Calculated properties

We ran r2SCAN molecular dynamics on the recoil ejection of MoF from the surface of F/Mo(100) at a coverage of 7.6 atoms/nm² (recoil of 8.575 eV along the outward normal given to the entire MoF group with the ligands it shares with neighbours, 9 Mo–Mo, 1 Mo–F and 1 F–Mo surface bonds, Mo 1.52 Å beneath the top atom, cell area 0.79 nm², 0 K, one trajectory) and found that its Δz(MoF, t = 15.12 fs) is 0.55 Å, its Δz(MoF, t = 32.21 fs) is 1.06 Å, its Δz(MoF, t = 51.55 fs) is 1.54 Å, its Δz(MoF, t = 74.42 fs) is 2.04 Å, its Δz(MoF, t = 100.57 fs) is 2.53 Å and its Δz(MoF, t = 129.99 fs) is 3.02 Å.